When the gas-phase reaction Ru(cyclo[CHCHCHCHN])(EtCp) + Si(OH)(NH2)3 → Ru(cyclo[CHCHCHCHN])(OSi(NH2)3) + EtCpH (second reactant: a molecular model of a silanol on nitride; surface modeled: silicon nitride; EtCpH: 1-ethylcyclopentadiene) is calculated with PBE0-D3(BJ)//ωB97X-D3(BJ) (remark: not checked against measurements; the new group bends back onto the metal, which a surface may not allow), the ΔHr(T = 298 K) is 201.2 kJ/mol.

We ran ωB97M(2)//PBE0-D3(BJ) on the gas-phase reaction AlH2(dmap) → AlH(CH3N(CH3)CH2CH(CH2)O) + H2 (dmap: 1-dimethylamino-2-propoxide) (remark: not checked against measurements) and found that its ΔHr(T = 298 K) is 133.1 kJ/mol.

When the gas-phase reaction Hf(MeCp)2(CH3)2 + SiH3NHSiH3 → Hf(N(SiH3)2)(MeCp)2(CH3) + CH4 (second reactant: a molecular model of an imide bridge; surface modeled: silicon nitride) is calculated with r²SCAN-D4//ωB97X-D3(BJ) (remark: not checked against measurements), the ΔHr(T = 298 K) is -128.2 kJ/mol.

When the gas-phase silylation RhCp(CO)2 + SiH4 → Rh(SiH3)(CO)2 + CpH is calculated with PW6B95-D3(BJ)//ωB97X-D3(BJ) (remark: not checked against measurements), the ΔHr(T = 298 K) is 124.6 kJ/mol.

When the gas-phase reaction Ni(CO)4 → Ni(CO)3 + CO is calculated with CCSD(T)//PBE0-D3(BJ) (remark: the same calculation in ωB97M-V missed its lab check; the program warned about an electronic state), the ΔHr(T = 298 K) is 124.8 kJ/mol.

We ran ωB97M-V//PBE0-D3(BJ) on the gas-phase reaction Zr(NEtMe)4 + NH3 → Zr(NH2)(NEtMe)3 + HNEtMe (remark: not checked against measurements) and found that its 298 K reaction enthalpy is 0.3 kJ/mol, its reaction free energy at 298 K and 1 bar is -11 kJ/mol, its reaction free energy at 500 K and 1 bar is -21 kJ/mol and its reaction free energy at 700 K and 1 bar is -32 kJ/mol.

We ran optB88-vdW//PBE0-D3(BJ) on the gas-phase reaction Al(N(CH3)2)2(dmap) → AlH(N(CH3)2)(dmap) + CH3NCH2 (dmap: 1-dimethylamino-2-propoxide) (remark: not checked against measurements) and found that its ΔHr(T = 298 K) is 150.8 kJ/mol.

We ran r²SCAN-D4//ωB97X-D3(BJ) on the gas-phase oxidative addition Ru(Me-amd)2(CO) + SiH4 → RuH(Me-amd)2(SiH3)(CO) (Me-amd: N,N'-dimethylacetamidinate) (remark: the same calculation in ωB97M-V missed its lab check on transition metals' reaction enthalpies; a species has a lower, rearranged form; the bond is only partly broken in the product) and found that its ΔHr(T = 298 K) is -111.4 kJ/mol.

When the gas-phase reaction Rh(acac)(cod) → Rh(CH3)(cod) + CH3C(O)CHCO (acac: acetylacetonate, cod: 1,5-cyclooctadiene) is calculated with optB88-vdW//PBE0-D3(BJ) (remark: not checked against measurements), the ΔHr(T = 298 K) is 287.9 kJ/mol.

When the gas-phase reaction Al(N(CH3)2)2(MeCp) → Al(N(CH3)2)(MeCp) + N(CH3)2 is calculated with ωB97M(2)//PBE0-D3(BJ) (remark: not checked against measurements), the ΔHr(T = 298 K) is 357.9 kJ/mol.

We ran RPBE//PBE0-D3(BJ) on the gas-phase reaction AlCpCl2 → AlCl2 + Cp (remark: not checked against measurements) and found that its ΔHr(T = 298 K) is 269.2 kJ/mol.

We ran ωB97M(2)//PBE0-D3(BJ) on the gas-phase reaction SnH3(OSiMe3) → SnH2 + SiMe3(OH) (remark: not checked against measurements) and found that its 298 K reaction enthalpy is 114.6 kJ/mol.

We ran PW6B95-D3(BJ)//ωB97X-D3(BJ) on the gas-phase reaction Ti(N(CH3)2)4 + Si(OH)(NH2)3 → Ti(OSi(NH2)3)(N(CH3)2)3 + HN(CH3)2 (second reactant: a molecular model of a silanol on nitride; surface modeled: silicon nitride) (remark: not checked against measurements) and found that its ΔHr(T = 298 K) is -84.4 kJ/mol.

When H + SiCl(CH3)3 → HCl + Si(CH3)3 (abstraction, gas phase) is calculated with PBE0-D3(BJ)//ωB97X-D3(BJ), the ΔHr(T = 298 K) is 61.2 kJ/mol.

When the reaction of SiBr4 with HI to form SiBr3I and HBr in the gas phase is calculated with ωB97M-V//ωB97X-D3(BJ), the ΔHr(T = 298 K) is 12.7 kJ/mol, the reaction Gibbs free energy (T = 100 °C, p = 1 bar) is 8.8 kJ/mol, the reaction Gibbs free energy (T = 200 °C, p = 1 bar) is 7.9 kJ/mol, the reaction Gibbs free energy (T = 300 °C, p = 1 bar) is 7.1 kJ/mol and the reaction Gibbs free energy (T = 400 °C, p = 1 bar) is 6.3 kJ/mol.

We ran PW6B95-D3(BJ)//ωB97X-D3(BJ) on the homogeneous gas-phase silylation step RuF5 + Si2H6 → Ru(SiH3)F4 + SiH3F (remark: not checked against measurements; spin-contaminated; a species has a lower, rearranged form; a species is a high-lying doublet, not what would really form) and found that its ΔHr(T = 298 K) is -241.5 kJ/mol.

When the gas-phase reaction CH2CCHCCH → CHCCHCCH + H is calculated with CCSD(T)//PBE0-D3(BJ) (remark: not checked against measurements), the ΔHr(T = 298 K) is 357.5 kJ/mol.

When the gas-phase reaction Co(MeCp)(cod) + H2 → CoH(cod) + MeCpH (cod: 1,5-cyclooctadiene) is calculated with ωB97M-V//PBE0-D3(BJ) (remark: not checked against measurements; unsure, as CCSD(T) disagrees; a ground state's spin is unsure), the 298 K reaction enthalpy is 196.5 kJ/mol, the reaction free energy at 298 K and 1 bar is 162 kJ/mol, the reaction free energy at 500 K and 1 bar is 138 kJ/mol and the reaction free energy at 700 K and 1 bar is 116 kJ/mol.

We ran ωB97M(2)//PBE0-D3(BJ) on the gas-phase reaction CoHBr → Co + HBr (remark: not checked against measurements) and found that its 298 K reaction enthalpy is 201.9 kJ/mol.

When the gas-phase reaction Y(tBu)3 → YH(tBu)2 + Me2C=CH2 is calculated with ωB97M-V//PBE0-D3(BJ) (remark: not checked against measurements), the 298 K reaction enthalpy is 89.2 kJ/mol, the reaction free energy at 298 K and 1 bar is 32 kJ/mol, the reaction free energy at 500 K and 1 bar is -9 kJ/mol and the reaction free energy at 700 K and 1 bar is -50 kJ/mol.

We ran r²SCAN+rVV10//PBE0-D3(BJ) on the gas-phase reaction MoOI3 → MoOI2 + I (remark: not checked against measurements) and found that its ΔHr(T = 298 K) is 231.2 kJ/mol.

When the gas-phase reaction Ta(vinyl)Cl4 → TaHCl4 + C2H2 is calculated with ωB97M(2)//PBE0-D3(BJ) (remark: not checked against measurements), the 298 K reaction enthalpy is 170.5 kJ/mol.

We ran r²SCAN+rVV10//PBE0-D3(BJ) on the gas-phase reaction AlH(CH3)Br → AlH(CH3) + Br (remark: not checked against measurements) and found that its ΔHr(T = 298 K) is 433.8 kJ/mol.

We ran CCSD(T)//PBE0-D3(BJ) on the gas-phase reaction CHCF → CCF + H (remark: a large T1 diagnostic; the program warned about an electronic state) and found that its ΔHr(T = 298 K) is 557.9 kJ/mol.